Calculated properties

| Crystal | Space group | System | Method | Remark | net magnetic moment μ [μB/atom] |
|---|---|---|---|---|---|
| Mn3Ga2Al | Cmmm | - | DFT (PBEsol) | - | 1.18 |
| Fe4 Ga1 Zn1 | P-1 | - | optB88-vdW | - | 1.47 |
| NiAgC4N4 | Cmcm | - | DFT (PBEsol) | - | 0.10 |
| Co1 Fe2 Ni3 | P2/m | - | DFT (PBEsol) | - | 1.46 |
| Co1 In1 O4 | P2_1/c | with the lattice vectors of IrInO4 | DFT (r2SCAN) | - | 0.33 |
| F6 In1 Sb1 V1 | P3 | under biaxial strain of +1% in the (0001) plane | DFT (r2SCAN) | - | 0.33 |
| CrBiO4 | C2/c | - | PBEsol+SOC | - | 0.16 |
| Ce2O2S | P-3m1 | - | DFT (LDA) | - | 0.37 |
| Ag1 Cu1 F6 | R-3 | - | rSCAN | - | 0.00 |
| Cd2MnS3 | P63mc | +3% biaxial strain in the (11-20) plane, other dimensions held | DFT (r2SCAN) | not the ground state | 0.83 |
| 2H-vanadium(IV) selenide | - | - | r2SCAN+D3(BJ) | - | 0.33 |
| S1 Te1 Ti1 | P-6m2 | - | HSE06+D3(BJ) | - | 0.01 |